Computed values

formula & method & interface separation energy [J/m2] & minimum distance across the interface d$_{min}$ [Å] & interface dipole potential step ΔV [eV] \\
\hline
rhombohedral B(10$\bar{1}$1) deposited on hexagonal BN(0001) & r2SCAN+rVV10 & 0.582 & 1.71 & 1.12 \\